Simulation summary

HSE06 predicts that Sn-site Sb in Ba4Sn3O10 in I4/mmm (site 4e at 0 0 0.14) has a (1+/0) defect level above the top of the valence band of 3.11 eV and a (1+/0) defect level below the bottom of the conduction band of 0.01 eV.
r2SCAN+U predicts that the (010) facet of SnVO(PO4) in P-1 (terminated by a half layer of O over V) has a V magnetic moment (topmost sites, within atomic spheres) of 1.39 μB.
r2SCAN+rVV10 gives the (001) facet of cadmium formate dihydrate in P21/c (terminated by HO over a half layer of H, H and CO, from the bulk band edges) an IP of 7.22 eV.
HSE06 gives In-site Sn in InAlSb2 in R3m (remark: further charges may be stable) a (1+/0) defect level above the top of the valence band of 1.16 eV and a (1+/0) defect level below the bottom of the conduction band of 0.00 eV.
HSE06 gives a vacant W site in beta-tungstic oxide in Pbcn a (2+/1+) defect level above the top of the valence band of 0.94 eV, a (2+/1+) defect level below the bottom of the conduction band of 1.94 eV, a (1−/2−) defect level above the top of the valence band of 1.90 eV, a (1−/2−) defect level below the bottom of the conduction band of 0.98 eV, a (2−/6−) defect level above the top of the valence band of 2.35 eV and a (2−/6−) defect level below the bottom of the conduction band of 0.53 eV.
r2SCAN gives interstitial F neighboring Hf-site Sr in m-hafnium dioxide (remark: Sr_Hf–F_i(0) can rearrange into a lower defect; the host may rearrange around Sr_Hf–F_i(0); Sr_Hf–F_i can rearrange into a lower defect; the host may rearrange around Sr_Hf(0); the host may rearrange around F_i(0); F_i can rearrange into a lower defect) a binding energy of the complex ((Sr_Hf–F_i)^{0} formed from Sr_Hf^{0} + F_i^{0}, > 0 is attractive) of 1.85 eV.
r2SCAN with HSE06 band edges predicts that N-site S in MgZrN2 in I41/amd (in the growth that favours it most) has an E_f(q = +1, EF = E_VBM) of 0.55 eV and an E_f(q = 0, EF = E_VBM) of 2.14 eV.
r2SCAN+rVV10 predicts that the (100) surface of Ca4Mg[B4O6(OH)6](CO3)2 in C2/m (ending in H over 2 O, from the bulk band edges) has an IP of 6.10 eV.
r2SCAN gives the (001) surface of NaS2 in I-42d (ending in 2 S over Na, 2 S and 2 Na, from the bulk band edges) an EA of 3.36 eV.
r2SCAN+rVV10 with HSE06 band edges predicts that a vacant I site in silver tetraiodomercurate(II) in P-42m (in equilibrium with the phases into which the crystal would decompose) has an E_f(q = +1, EF = E_VBM) of 0.15 eV, an E_f(q = 0, EF = E_VBM) of 2.01 eV and an E_f(q = -1, EF = E_VBM) of 2.07 eV.
r2SCAN predicts that the (010) facet of Na2H4Te2O7 in P-1 (terminated by H over H, O, HO and H) has an isotropic surface stress f (tensile positive) of 0.0 N/m.
HSE06 predicts that the (10-10) facet of 4H-germanium (terminated by Ge over 2 Ge, from the bulk band edges) has an IP of 4.70 eV. In experiments on Ge (Fd-3m), the ionisation energy is 4.8 eV (300 K, photoelectric threshold).
r2SCAN+U predicts that the (001) surface of Y3WO7 in C2221 (ending in Y2O3 over 2 O, from the bulk band edges) has an EA of 1.66 eV.
DD-RSH-CAM gives As on W's site in 2H-WSe2 in P63/mmc (remark: further charges may be stable) a zero-phonon transition energy for electron capture by the q = 0 defect of 0.94 eV, a reorganisation energy λ for electron capture by a centre of charge 0 of 0.02 eV, a free-to-bound emission peak (radiative electron capture, initial q = 0) of 0.91 eV and a free-to-bound emission linewidth at room temperature (electron capture in charge state 0) of 0.08 eV.
r2SCAN with HSE06 band edges gives Si-site Ni in 15R-silicon carbide in R3m (site 3a at 0 0 0) a number of unpaired electrons (q = +2) of 0.00, a number of unpaired electrons (q = +1) of 1, a number of unpaired electrons (q = 0) of 2, a number of unpaired electrons (q = -1) of 3 and a number of unpaired electrons (q = -2) of 2.
r2SCAN gives the (101) surface of BaCaSi in Pnma (ending in Ba over Si, Ba and Ca, from the bulk band edges) an EA of 1.96 eV.